Within a mean-field microkinetic model on optB88-vdW//rev-vdW-DF2 (worse than guessing on published processes), thermal ALD of RuAl on Al/Ru-terminated RuAl(110) from [RuCl2(CO)3]2, then AlH3(N(CH3)3) (doses: 10 Pa for 2 s then 100 Pa for 10 s, with 5 s purges) (remark: this model missed its lab check; growth from the precursor alone may be false; the model has no sink for the precursor's carbon, so any that stays limits growth; some by-products' volatility is assumed; unlimited, CVD-like growth from an endless supply of gas, off the film's composition, with solid C favoured; the amount may depend on the film's assumed reach; the co-reactant alone keeps depositing its own metal) is found to have a net Al growth per cycle at 300 °C of 1.2e+07 atoms/nm², a net Ru growth per cycle at 300 °C of 47 atoms/nm², a net Al growth per cycle at 400 °C of 1.1e+07 atoms/nm² and a net Ru growth per cycle at 400 °C of 49 atoms/nm².

thermal ALD of NiAl on Al-terminated NiAl(100) from Ni(Me-amd)2, then Al(N(CH3)2)3, then H2 (doses: 10 Pa for 2 s then 100 Pa for 10 s then 100 Pa for 10 s, with 5 s purges, Me-amd: N,N'-dimethylacetamidinate) was studied in a mean-field microkinetic model on r2SCAN+rVV10//rev-vdW-DF2 (worse than guessing on published processes) (remark: this model missed its lab check; growth from the precursor alone may be false; the precursor already loosens a ligand as it lands; the model has no sink for the precursor's carbon, so any that stays limits growth; saturation is unsure, as dense layers rebuild the surface; growth, off the film's composition, with solid AlN favoured; the co-reactant alone keeps depositing its own metal), where its net Al growth per cycle at 400 °C equals 1.6 atoms/nm² and its net Ni growth per cycle at 400 °C equals 1.0 atoms/nm².